{"compound": "C28H30O2S2", "space_group": "P-1", "method": "r2SCAN+D3(BJ)", "lowest zone-centre optic mode frequency (negative when imaginary) [cm⁻¹]": 36.70}
{"compound": "FeMn₄Pt₄", "space_group": "No. 139", "method": "PET-OMat-S (machine-learned potential)", "lowest zone-centre optic mode frequency (negative when imaginary) [cm⁻¹]": 94.94}
{"compound": "HgMoO₄", "space_group": "No. 88", "method": "rVV10", "lowest zone-centre optic mode frequency (negative when imaginary) [cm⁻¹]": 71.16}
{"compound": "Ni₂Pd", "space_group": "No. 10", "method": "MACE-MPA-0 (machine-learned potential)", "lowest zone-centre optic mode frequency (negative when imaginary) [cm⁻¹]": 73.01}
{"compound": "Fe₂Rh₅Si", "space_group": "No. 55", "method": "MACE-MPA-0 (machine-learned potential)", "lowest zone-centre optic mode frequency (negative when imaginary) [cm⁻¹]": 59.91}
{"compound": "C6H16Cu2N2O12", "space_group": "P-1", "system": "at 1 GPa", "method": "HSE06+D3(BJ)", "lowest zone-centre optic mode frequency (negative when imaginary) [cm⁻¹]": 48.31}
{"compound": "C₈H₁₀ClN₃O", "space_group": "No. 2", "method": "r2SCAN+D3(BJ)", "lowest zone-centre optic mode frequency (negative when imaginary) [cm⁻¹]": 45.88}
{"compound": "C₃HfTa₂V", "space_group": "No. 160", "method": "MACE-MPA-0 (machine-learned potential)", "lowest zone-centre optic mode frequency (negative when imaginary) [cm⁻¹]": 80.49}
{"compound": "NiPt₂Sn", "space_group": "No. 123", "method": "DFT (r2SCAN)", "lowest zone-centre optic mode frequency (negative when imaginary) [cm⁻¹]": 74.73}
{"compound": "Co5Al", "space_group": "P-62m", "method": "DFT-PBEsol", "lowest zone-centre optic mode frequency (negative when imaginary) [cm⁻¹]": 147.3}
{"compound": "NbRu₇", "space_group": "No. 225", "method": "GFN1-xTB (tight binding)", "lowest zone-centre optic mode frequency (negative when imaginary) [cm⁻¹]": -34.79}
{"compound": "C₂H₈FN₄O₄P", "space_group": "No. 9", "system": "under 1.5 GPa pressure", "method": "PET-MAD-S 1.6+D3(BJ) (machine-learned potential)", "lowest zone-centre optic mode frequency (negative when imaginary) [cm⁻¹]": 34.58}
{"compound": "TaRhCo2", "space_group": "P4/mmm", "method": "DFT-PBEsol", "lowest zone-centre optic mode frequency (negative when imaginary) [cm⁻¹]": 139.1}
{"compound": "Cl₆CsInZn", "space_group": "No. 149", "method": "DFT-PBEsol", "lowest zone-centre optic mode frequency (negative when imaginary) [cm⁻¹]": 45.67}
{"compound": "CdIr₂Mo", "space_group": "No. 123", "method": "hybrid DFT (HSE06)", "lowest zone-centre optic mode frequency (negative when imaginary) [cm⁻¹]": 103.1}
{"compound": "CoGaMgO₄", "space_group": "No. 74", "method": "MACE-MPA-0 (machine-learned potential)", "lowest zone-centre optic mode frequency (negative when imaginary) [cm⁻¹]": 166.4}
{"compound": "AlAuTe₂", "space_group": "No. 122", "method": "DFT (r2SCAN)", "lowest zone-centre optic mode frequency (negative when imaginary) [cm⁻¹]": 19.98}
{"compound": "Cs₂HgRb₂Sb₂", "space_group": "No. 166", "method": "DFT (r2SCAN)", "lowest zone-centre optic mode frequency (negative when imaginary) [cm⁻¹]": 19.22}
{"compound": "Ti4NbMoNi2", "space_group": "P4/mmm", "method": "SevenNet-l3i5 (machine-learned potential)", "lowest zone-centre optic mode frequency (negative when imaginary) [cm⁻¹]": 66.54}
{"compound": "FeRh4Zn2Sn", "space_group": "P4/mmm", "method": "DFT (LDA)", "lowest zone-centre optic mode frequency (negative when imaginary) [cm⁻¹]": 96.38}
{"compound": "AgAsCu₂Se₄", "space_group": "No. 111", "method": "DFT-PBEsol", "lowest zone-centre optic mode frequency (negative when imaginary) [cm⁻¹]": 39.98}
{"compound": "Hg₂Mg₂S₃Se", "space_group": "No. 35", "method": "GAM", "lowest zone-centre optic mode frequency (negative when imaginary) [cm⁻¹]": 26.64}
{"compound": "AgAl₅Co₄", "space_group": "No. 123", "method": "DFT-PBEsol", "lowest zone-centre optic mode frequency (negative when imaginary) [cm⁻¹]": 66.52}
{"compound": "AlPdPt₂", "space_group": "No. 123", "method": "EAM (force field)", "lowest zone-centre optic mode frequency (negative when imaginary) [cm⁻¹]": 95.92}
{"compound": "CdIn2GeP4", "space_group": "I-42m", "method": "MACE-MPA-0 (machine-learned potential)", "lowest zone-centre optic mode frequency (negative when imaginary) [cm⁻¹]": 62.18}
{"compound": "ScSiO", "space_group": "R-3m", "method": "SevenNet-0 (machine-learned potential)", "lowest zone-centre optic mode frequency (negative when imaginary) [cm⁻¹]": 137.5}
{"compound": "PbAg2GeS3Se", "space_group": "P21", "method": "PET-OMat-S (machine-learned potential)", "lowest zone-centre optic mode frequency (negative when imaginary) [cm⁻¹]": 23.92}
{"compound": "C₁₀H₈Br₂Fe", "space_group": "No. 4", "system": "under 4 GPa pressure", "method": "r2SCAN+D3(BJ)", "lowest zone-centre optic mode frequency (negative when imaginary) [cm⁻¹]": 50.47}
{"compound": "Co₄RhTa", "space_group": "No. 216", "method": "MACE-MPA-0 (machine-learned potential)", "lowest zone-centre optic mode frequency (negative when imaginary) [cm⁻¹]": 96.58}
{"compound": "BrI₆Na", "space_group": "No. 166", "method": "DFT-PBEsol", "lowest zone-centre optic mode frequency (negative when imaginary) [cm⁻¹]": 10.40}
{"compound": "Ca₂O₈TiY₃", "space_group": "No. 8", "method": "MACE-MPA-0 (machine-learned potential)", "lowest zone-centre optic mode frequency (negative when imaginary) [cm⁻¹]": 46.20}
{"compound": "Co₃O₄Sr", "space_group": "No. 65", "method": "DFT-PBEsol", "lowest zone-centre optic mode frequency (negative when imaginary) [cm⁻¹]": 104.8}